DFT results

- attack of two HF on the Si–N bond of Si(OSiH$_3$)$_2$(NH$_2$)–NHSiH$_3$ (SiON cluster model) in water, with 3 extra water molecules treated explicitly, 1 mol L⁻¹ preassembled etchant, via an associative pathway: LC-ωPBE-D3(BJ)/SMD//B3LYP-D4 (remark: this method missed its lab check) Gibbs energy of the reactant complex relative to the separated reactants (25 °C) 1.5 kJ/mol, Gibbs energy of the first transition state relative to the separated reactants (Si-F forms and H transfer, 25 °C) 13.3 kJ/mol, Gibbs energy of the first intermediate relative to the separated reactants (adduct, 25 °C) -26.2 kJ/mol, Gibbs energy of the second transition state relative to the separated reactants (2 H transfers, 25 °C) -10.9 kJ/mol, Gibbs energy of the second intermediate relative to the separated reactants (adduct, 25 °C) -17.1 kJ/mol, Gibbs energy of the third intermediate relative to the separated reactants (adduct, 25 °C) -75.2 kJ/mol
- α-cristobalite SiO2(101) with 4.9 single silanols per nm², band of the O-H stretch of hydrogen-bonded OH bonded to Si (one mode per cell) at the reacting site after the step Ta-O-H* + HfCl4 → Ta-O-HfCl3* + HCl (earlier: TaCl5 binds at O-H and loses Cl as HCl, then H2O replaces the grafted group's Cl with OH, releasing HCl (four times)), 1.6 nm² cell: GGA-PBEsol (remark: not checked against measurements; the product may have lower forms; rough, from few k-points) infrared intensity (per cell, summed over both in-plane directions) 950 km/mol